DFT results

Formula; Symmetry; Case; Method; Remark; Result
intermetallic RuAl; Pm-3m; vacancy-assisted Ni migration, Al sublattice, paired with V_Al, rich limits at the elemental references or the onset of spontaneous vacancy formation, other compounds not considered; RPBE on r2SCAN geometries; "the same calculation in r2SCAN missed its lab check; a lower, disordered structure isn't counted; an upper bound; the vacancy wasn't relaxed in its final electronic state; diffusion in real samples may be far faster"; "activation energy of diffusion with equilibrium vacancies, Ru-rich 5.14 eV; activation energy of diffusion with equilibrium vacancies, Al-rich 6.41 eV"
NiAl; Pm-3m; Hf migration by the vacancy mechanism, on Al's site, paired with a vacancy of Al, rich limits set by the pure elements or spontaneous vacancies, ignoring other compounds; PBEsol on r2SCAN geometries; "the same calculation in r2SCAN missed its lab check; an upper bound; diffusion in real samples may be far faster"; "activation energy of diffusion with equilibrium vacancies, Ni-rich 2.59 eV; activation energy of diffusion with equilibrium vacancies, Al-rich 3.71 eV"